Computed values

formula  case  method  remark  tantalum–hydrogen bond length [angstrom]  shortest Ta–Ta bond length [angstrom]  longest Ta–Ta bond [angstrom]  distance from surface Ta to the bonded Si atom of the adsorbate [angstrom]
bare Ta(110)  surface Ta atom (bonded to H and 10 Ta, and to Si of the adsorbate; level with the adsorbate-free surface's top heavy atom) beside reacted SiHCl3 (split into ClSi (on Ta), H (on Ta) and 2 × Cl (on Ta)), coverage 0.81 per nm²  r2SCAN+rVV10  other products may be lower  2.00  2.74  3.56  2.48